When an O atom (neighbours Ga at 1.86 Å (which has 4 O), Zn at 1.91 Å (3 O), Ga at 2.05 Å (5 O); 2.7 Å from the defect) at interstitial H (charge 0; as H on metal; nearest metals Zn at 1.6 Å, Ga at 3.5 Å, Ga at 4.1 Å, Ga at 4.2 Å and In at 4.4 Å) in low-density a-InGaZnO4 model with ρ = 4.75 g·cm⁻³ is calculated with r2SCAN (remark: a learned potential made the glass; this form is never the stable one in HSE06), the isotropic ¹⁷O hyperfine coupling is -49.0 MHz, the principal ¹⁷O hyperfine value (smallest in size) is -22.0 MHz, the principal ¹⁷O hyperfine value (middle in size) is -22.0 MHz and the principal ¹⁷O hyperfine value (largest in size) is -101 MHz.